DFT results

r²SCAN+rVV10 gives Pb3SSeTe (P3m1, no. 156) a bulk modulus of 52 GPa.